DFT results

According to HSE06 with spin–orbit coupling, InGaO2 (R-3m) has an undoped a-axis Seebeck coefficient at room temperature of 157 uV/K, an undoped a-axis Seebeck coefficient at 600 K of 106 uV/K, an undoped a-axis Seebeck coefficient at 900 K of 77 uV/K, a S_c (undoped, 300 K) of -308 uV/K, a S_c (undoped, 600 K) of -293 uV/K and a S_c (undoped, 900 K) of -284 uV/K.